First-principles data

PBEsol gives a slab cut parallel to the (010) plane of Fe2Zr3Si4 (thickness ≈ 8 Å, indices referred to the ordered cell, Mn substituted for the outermost Fe) a work function Φ of 4.37 eV.

r2SCAN+D3(BJ)-ATM predicts that a Si substitutional on Ge (Si_Ge) in orthorhombic YAlGeO5 [Pbam, orthorhombic] (1 out of 4) has a substitution energy E_sub of -3.11 eV.

PBEsol predicts that Na5InO4 [Pmmn] has a computed maximum bandgap in the neighbourhood of the Fermi energy of 1.812 eV and a computed E_gap (HOMO-LUMO) of 1.812 eV.

PBEsol gives tetragonal Co3RuCu2Al6 [I4mm, tetragonal] (remark: doubtful: the average over energy may be far from the value at the Fermi level itself, and can even change the other way) an average DOS within approximately ±0.4 eV of the Fermi level of 0.399 states/eV per atom.

r2SCAN predicts that a S substitutional on C (S_C) in beta-SiC (1 out of 27) has a length of lattice vector a of 4.381 Å, an average of the 4 shortest interatomic distances from the doping site of 2.199 Å and a relative change in mean atomic volume of 1.720 %.

r2SCAN gives a Ga substitutional on Co (Ga_Co) in L12 TiCo3 [Pm-3m, cubic] (1 out of 24) (remark: doubtful: the cells may differ in a second way, such as a distortion that only some of them made, so their differences needn't come from the stated change) an average of the 12 shortest interatomic distances from the doping site of 2.585 Å and a relative change in mean atomic volume of 0.760 %.

PET-OMAD-S+D3(BJ) (machine-learned potential) predicts that a 2D slab of rhombohedral HfPt2S6 [R-3, rhombohedral] (1L nanosheet) has a cleavage energy Ecl of 0.68 J/m2.

r2SCAN+rVV10 gives ScInSnF6 [P3] (remark: doubtful) a hole eff. mass (directional harmonic avg.) of 3.989 m_0, a Hill-averaged shear modulus GH of 13.19 GPa, a Hill Young's modulus EH of 32.99 GPa, a C11 of 59.05 GPa and a C12 of 31.71 GPa.

PBEsol gives a neutral Ni-on-Ce antisite in CeNiZn [P-62m] (27-atom cell, from the pure elements) a ΔEf of 2.17 eV.

r2SCAN+rVV10 gives tetragonal Zr8Ga3Co [P422, tetragonal] an average DOS within approximately ±0.4 eV of the Fermi level of 1.149 states/eV per atom and a formation energy referenced to the I4/mcm phases of Zr2Co and Zr2Ga of 46.00 meV atom⁻¹.

SevenNet-0 (machine-learned potential) gives orthorhombic MgHg2Zn2Te5 [Imm2, orthorhombic] a heat of formation of -0.44 eV per atom.

PBEsol predicts that a monoclinic IrSi(100) slab [P21/c, monoclinic] (d_slab = 16.8 Å) has a surface energy of 1.86 J/m2.

r2SCAN+SOC gives rhombohedral Ti2AgAl3 [R-3m, rhombohedral] an average DOS within approximately ±0.4 eV of the Fermi level of 0.535 states/eV per atom and a largest magnitude of the atomic orbital moment μL of 0.007 Bohr magnetons.

BEEF-vdW gives a neutral Rh vacancy (5-fold site) in LaRh2P2 [I4/mmm] (30-atom cell) an average DOS within approximately ±0.4 eV of the Fermi level of 0.446 states/eV per atom.

r2SCAN predicts that Te substituting for I (next to 5 Na and 1 Tl) in Na3TlI4 [Cmmm] (12.5% Te) has a length of lattice vector a of 9.401 Å, a cell length b of 13.15 Å, a c of 4.646 Å, an average of the 6 shortest interatomic distances from the doping site of 3.248 Å and a relative change in mean atomic volume of -1.567 %.

OFR2 gives a neutral H interstitial (H_i) in D019 Mg3Y [P63/mmc, hexagonal] (yttrium-rich, 24 atoms/cell) (remark: doubtful: it includes the strain energy of another functional's geometry) a ΔEf of -0.50 eV.